Mn4(P4O13)(PO4)(P2O7) (space group P-1) was studied in r2SCAN+U shifted to the HSE06 gap, where its direct optical absorption onset E_onset at 10 μm⁻¹ equals 3.40 eV. ordered Zr0.5Ti0.5Fe (space group P4/mmm) was studied in r2SCAN+SOC, where its μ_orb of Zr (spins ∥ c) equals -0.028 μB, its μ_orb of Ti (spins ∥ c) equals -0.022 μB, its μ_orb of Fe (spins ∥ c) equals 0.055 μB, its orbital magnetic moment of zirconium with spins along the a axis equals -0.022 μB, its orbital magnetic moment of titanium with spins along the a axis equals -0.026 μB and its orbital magnetic moment of iron with spins along the a axis equals 0.055 μB.